First-principles data

- Bi4Au2Pt (space group Cmmm), 197Au Mössbauer effect: r2SCAN+rVV10 gold quadrupole splitting Δ 1.92 mm/s, electric field gradient (EFG) Vzz at gold nuclei 16.2 ×10²¹ V/m², EFG asymmetry parameter η at the Au site 0.88
- In3Sr5 (space group I4/mcm): DFT (r2SCAN) optical absorption per unit volume of a small spherical particle in water between 400 and 700 nm 39 μm²/μm³, optical absorption per unit volume of a small spherical particle in water between 700 and 1350 nm 7.8 μm²/μm³
- CdCs3Br5 (space group I4/mcm), electron carriers: r2SCAN with spin–orbit coupling Seebeck coefficient (1e+21 cm⁻³ doping, 300 K) -9 uV/K
- film of a-Sr0.9Si0.1O1.1 on 4H-SiC: r2SCAN with hybrid band edges (remark: a learned potential made the glass; this method failed a lab check: barrier for electrons) conduction band offset (insulator minus the semiconductor) -0.13 eV
- Mg5MnSb4 (space group P3m1): r2SCAN+rVV10 vib. free energy (200 K) 0.0 meV/atom
- Pt2CoCr (space group P4/mmm): DFT (r2SCAN) electric field gradient (EFG) Vzz at platinum nuclei 10.2 ×10²¹ V/m², EFG asymmetry parameter η at the Pt site 0.48
- NbRhNiO6 (space group P42nm): DFT (r2SCAN) Curie–Weiss θ 1.1 K
- botallackite (dicopper chloride trihydroxide), 300 K: r2SCAN+rVV10 κph ∥ a 2.0 W/(m K), lattice thermal conductivity along [001] 4.5 W/(m K)
- In4BiAgS8 (space group R3m): DFT (r2SCAN) rms atomic displacement of silver per Cartesian direction at 0 K 0.050 Å, rms atomic displacement of bismuth per Cartesian direction at 0 K 0.037 Å, rms atomic displacement of indium per Cartesian direction at 0 K 0.043 Å, rms atomic displacement of sulfur per Cartesian direction at 0 K 0.053 Å
- rubidium dihydrogen phosphite (space group P21/c), hydrogen interstitial (H_i), in equilibrium with the host's decomposition products: r2SCAN with HSE06 band edges energy of formation for net charge -1 with the electron chemical potential at the VBM 5.30 eV
- ZnAuAg6Ba2 (space group C2/m), 197Au Mössbauer effect: DFT (r2SCAN) gold quadrupole splitting Δ -3.14 mm/s, electric field gradient (EFG) Vzz at gold nuclei -29.4 ×10²¹ V/m², EFG asymmetry parameter η at the Au site 0.23
- Sm2CoGe2 (space group C2/m): DFT (r2SCAN) formation enthalpy -0.7 eV atom⁻¹
- Y2SrSi2S8 (space group Cc), holes: HSE06 with spin–orbit coupling (remark: The holes are so heavy that they may hop rather than move in bands, which the calculation assumes) Seebeck coefficient (1e+21 cm⁻³ doping, 300 K) 101 uV/K
- Bi5Nb3O15 (space group Pnc2): r2SCAN with spin–orbit coupling (remark: The holes are so heavy that they may hop rather than move in bands, which the calculation assumes) undoped thermopower at 900 K with ∇T along a 1031 uV/K, c-axis Seebeck coefficient αc (undoped, T = 900 K) -895 uV/K
- Pb2ZrTiO6 (space group P4mm), Nb on Zr's site: r2SCAN with HSE06 band edges (remark: further charges may be stable) transition level ε(+/0) measured from the VBM 2.96 eV, transition level ε(+/0) measured down from the CBM 0.52 eV
- Ba2Si5N8 (space group Pmn21), interstitial Si, in the growth that favours it most: r2SCAN with HSE06 band edges (remark: further charges may be stable) energy of formation for net charge +4 with the electron chemical potential at the VBM -2.14 eV, energy of formation for net charge +3 with the electron chemical potential at the VBM -0.27 eV, energy of formation for net charge +2 with the electron chemical potential at the VBM 0.87 eV
- LaIrIn4Ga (space group P4/mmm), 193Ir Mössbauer spectrum: DFT (r2SCAN) iridium quadrupole splitting Δ 0.25 mm/s, electric field gradient (EFG) Vzz at iridium nuclei 1.65 ×10²¹ V/m², EFG asymmetry parameter η at the Ir site 0.00
- PdBaS2 (space group Cmcm), sulfur interstitial (S_i): DD-RSH-CAM transition level ε(2+/0) measured from the VBM 0.59 eV, transition level ε(2+/0) measured down from the CBM 1.36 eV
- AuPd5Ti6 (space group Immm): DFT (r2SCAN) electric field gradient (EFG) Vzz at gold nuclei -11.4 ×10²¹ V/m², EFG asymmetry parameter η at the Au site 0.01, Au NQCC (absolute value) 151 MHz, frequency of the uppermost Au NQR line 75.6 MHz
- Ti2ZrPb3O9 (space group Pmm2), europium at the lead position (EuPb), 1a site (0, 0, 0), most favorable growth conditions for the defect: r2SCAN with HSE06 band edges energy of formation for net charge 0 with the electron chemical potential at the VBM 0.21 eV
- PdBa4As (space group P2/m): r2SCAN+rVV10 N(EF) 0.34 per eV per atom, bare electronic specific heat coefficient γ 4.86 mJ/(mol K²)
- Ra2DyCu2CoO7 (space group Pmmm): hybrid DFT (HSE06) (remark: 4f moments left out) maximum absolute local magnetic moment on Co (atomic-sphere integration) 1.69 μ_B, maximum absolute local magnetic moment on Cu (atomic-sphere integration) 0.67 μ_B
- RuMnV4 (space group Cmmm): r2SCAN with spin–orbit coupling magnetocrystalline anisotropy K 0.17 MJ/m³
- HgKSbSe3 (space group P21/m): r2SCAN+rVV10 Hg NQCC (absolute value) 142 MHz, frequency of the uppermost Hg NQR line 71.7 MHz